First-principles data

RhTa2 (I4/mcm, tetragonal), at the lattice parameters of Ta2Co / MS-PBEl / density of states N(E) averaged over approximately EF ± 0.2 eV 0.586 states/eV per atom
S4SnV (R3m, rhombohedral) / r²SCAN+D3(BJ) / density of states N(E) averaged over approximately EF ± 0.2 eV 0.187 states/eV per atom / spin polarization around the Fermi energy 59.01 % / maximum atom-resolved spin moment 1.162 Bohr magnetons
Cu5Pd3 (Cmmm, orthorhombic) / HSE06 (remark: doubtful) / density of states N(E) averaged over approximately EF ± 0.2 eV 0.247 states/eV per atom
Hf5Ni (P4/mmm, tetragonal), at the lattice parameters of Hf5Pd / PBEsol+SOC / density of states N(E) averaged over approximately EF ± 0.2 eV 1.112 states/eV per atom